1. CaNbB4 (P6/mmm, hexagonal), (11-20) facet, 6.2 Å thin film: r2SCAN+D3(BJ) electron work function 3.59 eV
2. SrAl, (10-10) film, about 12 Å thick, with Zn for the outermost Al: GGA-PBEsol electron work function 2.73 eV
3. Sc2TiRu3Si3 (Amm2, orthorhombic), (010) facet, 17.4 Å thin film: r2SCAN+rVV10 electron work function 3.94 eV
4. SrScIn, (100) film, about 7 Å thick (on the ordered crystal's own axes), with Sn for the outermost In: optB88-vdW electron work function 2.65 eV